crystal; symmetry; system; theory; result
Ta3S2; Aem2; -; r²SCAN; "density 11.00 g/cm³; energy above competing phases -46 meV/atom; cohesive energy 6.84 eV/atom; states at Fermi level 0.07 per eV per atom"
La1 Sc1 Si1; #139; -; GGA-PBEsol; "density 4.82 g/cm³; energy above competing phases 27 meV/atom; states at Fermi level 1.30 per eV per atom"
1T-VSe2; P-3m1; -; r2SCAN+rVV10; "density 5.63 g/cm³; energy above competing phases 11 meV/atom; cohesive energy 4.29 eV/atom; states at Fermi level 0.45 per eV per atom"
ordered Zr0.75Ti0.25O2; #121; -; r²SCAN; "density 5.61 g/cm³; energy above competing phases 22 meV/atom; cohesive energy 7.32 eV/atom"
Ga1 Sc2 Te1; #194; -; r²SCAN; "density 5.13 g/cm³; energy above competing phases 97 meV/atom; cohesive energy 4.22 eV/atom; states at Fermi level 0.46 per eV per atom"
Pu2 Sn1; #194; -; r²SCAN; "density 12.11 g/cm³; energy above competing phases -4 meV/atom; cohesive energy 3.84 eV/atom; states at Fermi level 2.34 per eV per atom"
GeICl3; P21/m; -; r2SCAN+rVV10; "density 3.01 g/cm³; energy above competing phases 14 meV/atom; cohesive energy 2.82 eV/atom"
La3 Pd4 Zn4; #71; -; r²SCAN; "density 8.13 g/cm³; energy above competing phases -10 meV/atom; cohesive energy 3.82 eV/atom; states at Fermi level 0.49 per eV per atom"
O4 W1 Zr1; #141; -; r2SCAN+U; "density 8.87 g/cm³; energy above competing phases 42 meV/atom"
Au1 P16 Pt16 Y15; #42; non-spin-polarized; r²SCAN; "density 9.41 g/cm³; cohesive energy 5.81 eV/atom; states at Fermi level 0.331 per eV per atom"
Na4 O5 Te1; #2; -; r2SCAN+rVV10; "density 4.20 g/cm³; energy above competing phases -88 meV/atom; cohesive energy 3.88 eV/atom"
beta-hafnium nitride chloride; -; -; r2SCAN+rVV10; "density 7.46 g/cm³; energy above competing phases -159 meV/atom; cohesive energy 6.46 eV/atom"